DFT-r2SCAN run on Ti3MnZn2C (titanium manganese zinc carbide) in Fd-3m, no. 227 finished: maximum local moment m_max = 3.59 μB, magnetic polarization J = 0.26 T, absolute value of the spin polarization at E_F = 10 %, ferromagnetic stabilization energy relative to the lowest competing magnetic order = 68 meV per magnetic atom
DFT-r2SCAN run on ScCrSi (scandium chromium silicide) in P4/nmm, no. 129 finished: maximum local moment m_max = 2.97 μB, magnetic polarization J = 0.00 T, absolute value of the spin polarization at E_F = 0.00 %, ferromagnetic stabilization energy relative to the lowest competing magnetic order = -434 meV per magnetic atom